Calculated properties

As measured, Ni (Fm-3m) has a saturation moment per atom of 0.6 μB (bulk value). According to r²SCAN, hcp Ni has a magnetization M of 0.69 μB/atom.
At the r²SCAN level, Ga2 Hf2 Ti1(100) surface [No. 127] (6.9 Å thin film) shows a mean nearest-neighbour distance of 2.672 angstrom, a slab thickness between the outermost nuclei of 5.492 angstrom and a shortest interatomic distance d_min of 2.593 angstrom.